Relaxed structures from a DFT study of a recoiling Se atom in WSe2; 2H polytype, bonded to 3 W, 150-atom cell at 0 K, at r2SCAN+rVV10's lattice, away from that neighbour, 98° from pointing at a bonded neighbour, 133° from the c axis, on a line that passes 2.3 Å from the Se atom 3.0 Å ahead

They can include metastable forms, forms that only their symmetry keeps from distorting, and reference structures, such as a clean host or a free molecule. Many lattices were held, and may come from another functional. Learned potentials proposed many of the starting structures, and made any amorphous part.

A supercell after a recoil (100 Se and 50 W atoms), relaxed in r2SCAN:
150
Lattice="6.6108 5.7251 -13.1797 1.6527 8.5876 13.1797 16.5269 0 0" pbc="T T T"
Se 11.595 6.641 -11.679
Se 14.94 6.65 -11.655
Se 8.251 6.653 -11.655
Se 18.22 6.682 -11.611
Se 21.495 6.682 -11.611
W 9.926 7.622 -10.052
W 13.262 7.62 -10.051
W 8.288 4.775 -9.956
W 11.594 4.767 -9.97
W 14.902 4.772 -9.958
W 16.555 7.63 -9.965
W 23.161 7.633 -9.97
W 18.203 4.778 -9.946
W 21.511 4.78 -9.944
W 19.859 7.638 -9.935
Se 11.593 6.712 -8.36
Se 6.639 3.816 -8.286
Se 9.945 3.831 -8.285
Se 13.244 3.829 -8.288
Se 16.55 3.812 -8.29
Se 19.857 3.796 -8.3
Se 8.312 6.704 -8.32
Se 14.875 6.699 -8.32
Se 18.196 6.685 -8.278
Se 21.526 6.689 -8.279
Se 11.598 4.835 -4.978
Se 14.92 4.808 -4.994
Se 18.242 4.794 -4.995
Se 16.57 7.671 -4.971
Se 19.984 7.651 -4.966
Se 18.236 10.498 -4.975
Se 5.048 4.877 -4.949
Se 8.252 4.9 -4.945
Se 9.862 7.693 -4.863
Se 13.235 7.698 -4.907
Se 8.299 10.439 -4.851
Se 21.607 10.424 -4.948
Se 14.872 10.519 -4.889
Se 11.583 10.479 -4.51
W 13.263 3.839 -3.341
W 16.573 3.845 -3.329
W 3.358 3.868 -3.304
W 6.655 3.877 -3.288
W 9.949 3.857 -3.331
W 11.592 6.703 -3.258
W 14.912 6.695 -3.301
W 18.246 6.701 -3.333
W 5.117 6.767 -3.252
W 19.908 9.545 -3.31
W 16.583 9.571 -3.289
W 8.205 6.754 -3.208
W 6.654 9.456 -3.204
W 9.848 9.499 -3.091
W 13.34 9.512 -3.125
Se 9.979 1.94 -1.677
Se 13.249 1.932 -1.681
Se 11.612 4.758 -1.657
Se 14.916 4.776 -1.665
Se 18.217 4.81 -1.666
Se 16.594 7.641 -1.657
Se 19.898 7.638 -1.653
Se 18.255 10.52 -1.655
Se 3.349 1.983 -1.601
Se 6.695 1.967 -1.618
Se 16.528 1.966 -1.633
Se 4.998 4.838 -1.635
Se 8.317 4.801 -1.628
Se 13.282 7.568 -1.557
Se 21.528 10.519 -1.632
Se 6.64 7.649 -1.481
Se 9.922 7.555 -1.529
Se 8.206 10.527 -1.513
Se 11.611 10.486 -1.464
Se 14.996 10.523 -1.542
Se 3.271 3.773 1.411
Se 6.695 3.77 1.412
Se 4.98 6.711 1.397
Se 9.985 3.802 1.537
Se 16.51 3.805 1.533
Se 8.361 6.673 1.461
Se 18.131 6.677 1.451
Se 6.654 9.623 1.477
Se 19.837 9.623 1.467
Se 13.247 3.813 1.573
Se 11.619 6.677 1.569
Se 14.877 6.678 1.565
Se 13.248 9.54 1.582
Se 9.957 9.554 1.564
Se 16.537 9.553 1.557
Se 8.286 12.425 1.565
Se 11.589 12.394 1.567
Se 14.905 12.394 1.565
Se 18.208 12.424 1.557
Se 21.51 12.442 1.558
W 4.983 4.699 2.988
W 6.715 7.683 3.049
W 19.776 7.685 3.045
W 8.287 4.77 3.133
W 18.207 4.773 3.13
W 11.6 4.771 3.232
W 14.896 4.772 3.229
W 9.944 7.627 3.203
W 13.249 7.635 3.245
W 16.55 7.628 3.198
W 8.284 10.51 3.208
W 11.596 10.499 3.24
W 14.899 10.498 3.237
W 18.209 10.509 3.201
W 21.508 10.5 3.174
Se 4.981 6.706 4.456
Se 3.364 3.815 4.732
Se 6.601 3.815 4.733
Se 8.245 6.674 4.81
Se 18.247 6.676 4.805
Se 6.626 9.509 4.822
Se 19.864 9.509 4.819
Se 9.903 3.831 4.857
Se 13.25 3.823 4.907
Se 16.593 3.831 4.854
Se 11.578 6.681 4.895
Se 14.919 6.681 4.894
Se 9.925 9.534 4.881
Se 13.248 9.546 4.91
Se 16.57 9.533 4.876
Se 4.981 5.709 6.56
Se 9.92 7.642 8.235
Se 13.276 7.632 8.173
Se 16.615 7.625 8.224
Se 8.281 10.536 8.237
Se 11.59 10.535 8.176
Se 14.927 10.516 8.17
Se 18.253 10.499 8.216
Se 5.012 10.506 8.265
Se 3.38 7.641 8.359
Se 6.609 7.655 8.36
W 13.263 9.563 9.825
W 11.626 6.695 9.852
W 14.927 6.684 9.854
W 9.962 9.581 9.867
W 16.568 9.566 9.858
W 1.688 6.688 9.962
W 8.302 6.701 9.959
W 3.336 9.58 9.952
W 6.671 9.587 9.957
W 4.993 6.773 10.114
Se 10.008 7.676 11.542
Se 13.273 7.663 11.501
Se 16.524 7.676 11.544
Se 3.279 7.708 11.678
Se 6.714 7.709 11.677

A supercell after a recoil (100 Se and 50 W atoms), relaxed in r2SCAN:
150
Lattice="6.6108 5.7251 -13.1797 1.6527 8.5876 13.1797 16.5269 0 0" pbc="T T T"
Se 11.548 6.65 -11.735
Se 14.956 6.65 -11.723
Se 8.252 6.683 -11.65
Se 18.233 6.689 -11.629
Se 21.498 6.692 -11.619
W 13.246 7.567 -10.146
W 9.94 7.669 -10.056
W 8.283 4.799 -9.954
W 11.582 4.805 -9.987
W 14.91 4.8 -9.985
W 16.548 7.663 -10.018
W 19.861 7.662 -9.954
W 23.152 7.664 -9.977
W 18.206 4.795 -9.95
W 21.506 4.801 -9.934
Se 14.871 6.734 -8.371
Se 11.608 6.75 -8.381
Se 6.639 3.85 -8.272
Se 16.542 3.849 -8.293
Se 19.851 3.838 -8.276
Se 9.948 3.865 -8.289
Se 13.244 3.87 -8.309
Se 8.315 6.742 -8.333
Se 18.18 6.724 -8.31
Se 21.518 6.721 -8.284
Se 11.61 4.841 -4.96
Se 14.919 4.822 -4.968
Se 18.234 4.802 -5
Se 5.053 4.883 -4.968
Se 19.973 7.647 -4.952
Se 8.265 4.906 -4.95
Se 9.888 7.683 -4.851
Se 16.567 7.664 -4.919
Se 8.293 10.407 -4.86
Se 21.598 10.408 -4.945
Se 18.229 10.477 -4.944
Se 13.272 7.683 -4.822
Se 14.9 10.47 -4.82
Se 11.564 10.503 -4.521
W 13.269 3.829 -3.327
W 16.58 3.832 -3.334
W 3.36 3.853 -3.337
W 6.657 3.871 -3.312
W 9.951 3.851 -3.331
W 18.253 6.687 -3.308
W 5.117 6.762 -3.254
W 19.913 9.536 -3.289
W 11.6 6.694 -3.221
W 14.931 6.676 -3.231
W 8.212 6.752 -3.205
W 6.65 9.444 -3.204
W 16.603 9.556 -3.223
W 9.854 9.494 -3.091
W 13.324 9.516 -3.069
Se 6.675 1.949 -1.661
Se 9.975 1.927 -1.687
Se 13.26 1.91 -1.686
Se 16.557 1.931 -1.67
Se 3.348 1.953 -1.663
Se 4.997 4.816 -1.656
Se 18.234 4.775 -1.67
Se 11.611 4.737 -1.642
Se 14.93 4.733 -1.637
Se 8.31 4.788 -1.636
Se 16.619 7.62 -1.599
Se 19.91 7.623 -1.637
Se 18.279 10.527 -1.618
Se 21.538 10.515 -1.623
Se 6.64 7.64 -1.48
Se 9.919 7.557 -1.515
Se 13.281 7.562 -1.504
Se 8.203 10.527 -1.525
Se 11.588 10.524 -1.464
Se 14.998 10.534 -1.504
Se 3.254 3.821 1.401
Se 6.66 3.832 1.385
Se 4.963 6.786 1.414
Se 10.018 3.826 1.461
Se 16.504 3.829 1.514
Se 18.165 6.733 1.496
Se 8.315 6.776 1.46
Se 6.638 9.614 1.548
Se 19.848 9.619 1.528
Se 13.259 3.836 1.551
Se 11.609 6.717 1.56
Se 14.885 6.712 1.56
Se 9.945 9.592 1.572
Se 13.243 9.571 1.582
Se 16.543 9.58 1.563
Se 8.277 12.436 1.577
Se 11.575 12.414 1.563
Se 14.899 12.413 1.555
Se 18.221 12.423 1.554
Se 21.516 12.443 1.57
W 4.913 4.836 2.98
W 8.37 4.845 3.041
W 18.181 4.796 3.121
W 6.628 7.657 3.136
W 19.847 7.682 3.132
W 11.599 4.789 3.198
W 14.897 4.798 3.214
W 9.932 7.667 3.202
W 13.246 7.661 3.238
W 16.543 7.665 3.208
W 8.287 10.53 3.236
W 11.592 10.526 3.244
W 14.898 10.524 3.236
W 18.202 10.526 3.222
W 21.502 10.53 3.22
Se 6.652 3.832 4.441
Se 3.342 3.88 4.727
Se 4.958 6.671 4.734
Se 9.905 3.853 4.813
Se 8.26 6.67 4.809
Se 18.224 6.691 4.818
Se 13.243 3.849 4.884
Se 16.578 3.854 4.851
Se 11.575 6.695 4.877
Se 14.908 6.7 4.89
Se 6.623 9.528 4.862
Se 19.856 9.539 4.864
Se 9.932 9.555 4.897
Se 13.247 9.57 4.908
Se 16.556 9.562 4.892
Se 5.801 4.297 6.548
Se 9.933 7.619 8.228
Se 13.272 7.618 8.174
Se 16.602 7.612 8.201
Se 5.016 10.503 8.204
Se 8.298 10.532 8.203
Se 11.6 10.533 8.169
Se 14.925 10.521 8.166
Se 18.24 10.504 8.182
Se 3.372 7.599 8.272
Se 6.636 7.606 8.287
W 14.929 6.672 9.849
W 9.965 9.569 9.847
W 13.268 9.555 9.819
W 16.572 9.554 9.836
W 1.689 6.674 9.922
W 11.631 6.686 9.864
W 3.344 9.554 9.874
W 6.666 9.563 9.886
W 8.312 6.688 9.954
W 4.998 6.779 10.05
Se 10.005 7.678 11.537
Se 13.284 7.661 11.5
Se 16.54 7.666 11.521
Se 3.287 7.706 11.618
Se 6.703 7.709 11.629
